Within HSE06+D3(BJ), a neutral S vacancy defect (Va<sub>S</sub>) (site 4 of 4) in WMo<sub>2</sub>VS<sub>8</sub> [P-6m2] (simulation box of 36 atoms) is found to have an electronic density of states near the Fermi level (within about 0.4 eV) of 0.030 states/eV per atom, a spin polarization P close to the Fermi level of -72.92 %, a total spin moment per cell of 0.999 μB and a max. atomic spin moment m<sub>s</sub> of 0.298 μB.
Within BEEF-vdW, YSc<sub>2</sub>N<sub>3</sub>(100) surface [Pmmn] (6.5 Å thick film) is found to have a theoretical band gap of 0.9 eV.
Within r2SCAN, a neutral Zn vacancy (site 1 of 2) in CaPt2Zn [C2/m] (36-atom cell) is found to have a mean radial displacement of the defect's first coordination shell (positive outward) of 0.012 angstrom and a largest displacement of a host atom of 0.063 angstrom.
Within r2SCAN+SOC, the (110) surface of Y4HfN5 [I4/m] (5.3 Å film) (remark: doubtful: it includes the strain energy of another functional's geometry) is found to have a surface energy σ of 1.9 J/m^2.
Within PBEsol, a (110) film of MnFe<sub>3</sub>PtPd (roughly 8 angstroms thick, using the ordered phase's crystallographic axes, outermost manganese atoms replaced by titanium) (remark: doubtful) is found to have an electronic density of states near the Fermi level (within about 0.2 eV) of 1.049 states/eV per atom, a spin polarization P close to the Fermi level of -39.79 % and a max. atomic spin moment m<sub>s</sub> of 2.887 μB.
Within PBEsol, Zr<sub>2</sub>VMo<sub>2</sub>Ir [Cmcm] is found to have a formation energy per atom of -0.4 eV per atom.
Within PBEsol, ScTi2N3 [Immm] is found to have an electronic density of states near the Fermi level (within about 0.2 eV) of 0.343 states/eV per atom, a Voigt–Reuss–Hill shear modulus of 189.4 GPa, a VRH-averaged elastic modulus E of 460.2 GPa, a Poisson's ratio from the Hill-averaged bulk and shear moduli of 0.215, a polycrystalline longitudinal elastic wave velocity v<sub>l</sub> of 10.07 km s⁻¹ and a polycrystalline transverse sound velocity of 6.071 km s⁻¹.
The (110) surface of HfTiSe4 [Imma] (12.9 Å film) was studied in r2SCAN, where its surface energy σ equals 0.4 J/m^2.
Within r2SCAN, Rh<sub>6</sub>CuAl<sub>5</sub> [C2/m] is found to have an electronic density of states near the Fermi level (within about 0.4 eV) of 0.268 states/eV per atom.
Rh<sub>3</sub>Al(100) surface [I4/mmm] (7.6 Å thick film) was studied in r2SCAN, where its electronic density of states near the Fermi level (within about 0.2 eV) equals 1.039 states/eV per atom.
Within r2SCAN, a B dopant on an O site (B<sub>O</sub>) in Y<sub>6</sub>In<sub>2</sub>CO [Fm-3m] (1-in-4 replacement) is found to have a substitutional energy of 6.1 eV.
Cu<sub>2</sub>ZnHfS<sub>4</sub> [P-42m] was studied in PBEsol, where its bulk modulus equals 85 GPa.